As2AuBa2Cu(11-20) in P-6m2, No. 187, slab thickness = 6.6 Å / SG4 / electron affinity χ: 3.28 eV
Al3GaInP5(010) in Imm2, No. 44, slab thickness = 7.8 Å / optB88-vdW / electron affinity χ: 4.27 eV
WMoSe2Te2, neutral Te vacancy in a sheet, 36-atom cell / HSE06 hybrid DFT (remark: doubtful) / electron affinity χ: 3.94 eV
CuHfS3Tl(110) in Cmcm, No. 63, slab thickness = 3.5 Å / vdW-DF3-opt2 / electron affinity χ: 4.65 eV
CrF6Ge2 in P-1, No. 2, freestanding sheet, N = 2 layers / rVV10 / electron affinity χ: 2.72 eV
HgPb2S3(100) in C2/m, No. 12, slab thickness = 12.0 Å / DFT-LDA / electron affinity χ: 3.80 eV
Ga2AlP3 in C2, (100) surface, 5.8 Å film / HSE06@PBE / electron affinity χ: 4.73 eV
Ag2S in P212121, (001) surface, 10.6 Å film / SOGGA / electron affinity χ: 5.06 eV [observed: Ag2S (P21/c): electron affinity 3.66 eV]
Cd2SeTe(010) in Cm, No. 8, slab thickness = 8.9 Å / HISS / electron affinity χ: 3.74 eV
Si4CGe3 in P3m1, (11-20) surface, 7.4 Å film / vdW-DF2 / electron affinity χ: 4.63 eV
PbS2SeSn2(110) in Cmc21, No. 36, slab thickness = 17.0 Å / HISS (remark: doubtful: the cells may differ in a second way, such as a distortion that only some of them made, so their differences needn't come from the stated change) / electron affinity χ: 3.36 eV
HgMgS4Zn2(11-20) in R3m, No. 160, slab thickness = 9.8 Å / DFT (PBEsol) / electron affinity χ: 4.01 eV
Ge5Si in P21/m, (010) surface, 4.0 Å film, hydrogen-capped / SCAN / electron affinity χ: 2.86 eV
Sn2Se3 in Pnma, (001) surface, 14.3 Å film / r2SCAN+rVV10 / electron affinity χ: 4.72 eV
SSe4Sn5(100) in C2/m, No. 12, slab thickness = 12.1 Å / HSE06 hybrid DFT (remark: doubtful: the cells may differ in a second way, such as a distortion that only some of them made, so their differences needn't come from the stated change) / electron affinity χ: 3.89 eV
Bi2F12Zn in P-1, No. 2, freestanding sheet, N = 2 layers / BEEF-vdW / electron affinity χ: 8.40 eV